DFT results

[r²SCAN] monoclinic hafnium dioxide [No. 14], complex formed by oxygen-site carbon and hafnium-site tin, O site, CN = 4 (Hf), d_avg = 2.20 Å, M = 2 μB (q = 0), 1 μB (q = -1), metastable at q = 0 (remark: one charge is never the lowest (negative U); such barriers missed their lab check, and real ones can be far lower): electron capture barrier E_b (classical, CCD, initial charge state q = 0) = 0.87 eV, Marcus barrier for electron capture in charge state 0 = 0.88 eV